Task: estimate the HSE06 result for a (010)-oriented FrAsH surface [C2/m, No. 12] (5.7 Å slab).
Answer: ionisation energy 1.99 eV

Task: estimate the r²SCAN result for the (010) surface of InGa3N2As2 [Cm] (5.4 Å film).
Answer: ionisation energy 5.13 eV

Task: estimate the r²SCAN result for a neutral Se vacancy in a sheet of Sn3S4Se2 (27-atom cell).
Answer: ionisation energy 5.97 eV

Task: estimate the r²SCAN+D3(BJ) result for a (010)-oriented Al5PAsSb3 surface [Imm2, No. 44] (8.4 Å slab).
Answer: ionisation energy 5.06 eV

Task: estimate the r²SCAN result for a (11-20)-oriented HgZn4Te5 surface [R3m, No. 160] (4.4 Å slab).
Answer: ionisation energy 5.55 eV

Q: What does HSE06 give for a (010)-oriented CdZnSSe surface [Pm, No. 6] (14.1 Å slab)?
A: The ionisation energy is 6.37 eV.

Q: What does SCAN give for a (110)-oriented monoclinic AlNbO4 surface (10.7 Å slab)?
A: The ionisation energy is 7.35 eV.

Q: What does TASK give for a (001)-oriented ScAsSe surface [Pnma, No. 62] (4.5 Å slab)?
A: The ionisation energy is 5.44 eV.